Computed values

Crystal	Case	Theory	Remark	Hf 4f7/2 CLS relative to Hf coordinated to 4 I in an isolated HfI₄ molecule [eV]
hydroxylated monoclinic HfO2(-111), with 2.3 terminal OH and 2.3 bridging OH per nm²	Hf atom (in HHfI2O; bonded to O and 2 I, and to 3 O of the surface) of the adsorbed product of the step O-HfI3* + H2O → O-HfI2(OH)* + HI (earlier: HfI4 binds at O-H and loses I as HI), coverage 0.76 per nm²	PBEsol ΔSCF on r2SCAN+rVV10 geometries	not checked against measurements; the product may have lower forms; less sure for a transition metal in a compound	-1.48